GaF3 + GeH3 → GaF2 + GeH3F (abstraction, gas phase) by ωB97X-D3(BJ) => Ga-F distance (reacting bond in the first reactant) 1.73 Å, Ga-F Mayer bond order (reacting bond in the first reactant) 1.06, Hirshfeld charge on the Ga in the first reactant 0.83 e
reactant complex (RC) for the ligand-exchange reaction GaF3 + SiCl(CH3)3 → GaClF2 + SiF(CH3)3 in the gas phase, singlet by ωB97X-D3(BJ) => Ga-F distance (bond that the reaction breaks) 1.76 Å, Ga-F Mayer bond order (bond that the reaction breaks) 0.92, Si-Cl distance (bond that the reaction breaks) 2.17 Å, Si-Cl Mayer bond order (bond that the reaction breaks) 0.81, Ga-Cl distance (bond that the reaction forms) 2.38 Å, Ga-Cl Mayer bond order (bond that the reaction forms) 0.46